Calculated properties

Ni-Rh-Au compound NiRhAu₂ [P4mm] by r2SCAN → principal component of the electric field gradient at the nickel site -1.27 ×10²¹ V/m², EFG asymmetry parameter η at the Ni site 0.00, abs(CQ) for Ni 4.96 MHz, highest nuclear quadrupole resonance frequency of nickel 2.48 MHz, principal component of the electric field gradient at the rhodium site -1.14 ×10²¹ V/m², EFG asymmetry parameter η at the Rh site 0.00
Rb2Li5B7O14 [Ama2] by r2SCAN → elastic constant C44 36.5 GPa, elastic constant C55 45.5 GPa, elastic constant C66 8.1 GPa